1. monoclinic hafnium oxide (P2_1/c), Te_O defect, charge -1, spin 1/2, on the O site with 3 Hf at a mean 2.08 Å, about C1 symmetry, nucleus: Te with 4 Hf at 2.58 to 2.91 Å and 4 O at 2.68 to 2.95 Å, part of the defect, 2.58 Å from the atom with the most spin: HSE06 (remark: the isotropic part lacks core polarization; in a test radical the isotropic part was over 25% off the all-electron value) isotropic ¹²⁵Te hyperfine coupling a 85.2 MHz, anisotropic ¹²⁵Te hyperfine constant b (A∥ = a + 2b) 4.91 MHz
2. α-quartz silica, Te_O defect, charge +1, spin 1/2, about C1 symmetry, nucleus: Te with 2 Si at 2.45 to 2.47 Å, part of the defect and with the most spin: HSE06 (remark: the isotropic part lacks core polarization; in a test radical the isotropic part was over 25% off the all-electron value) isotropic ¹²⁵Te hyperfine coupling a 433 MHz, anisotropic ¹²⁵Te hyperfine constant b (A∥ = a + 2b) -1041 MHz
3. diamond cubic silicon (Fd-3m), Te_Si–Se_Si center, charge +1, spin 1/2, about C3v symmetry, nucleus: Te with 3 Si at 2.57 Å, part of the defect, 4.08 Å from the atom with the most spin: r2SCAN on HSE06 geometries (remark: probably depends on the cell's size; sensitive to the k-mesh; the isotropic part lacks core polarization; in a test radical the isotropic part was over 25% off the all-electron value) isotropic ¹²⁵Te hyperfine coupling a -452 MHz, anisotropic ¹²⁵Te hyperfine constant b (A∥ = a + 2b) -6.93 MHz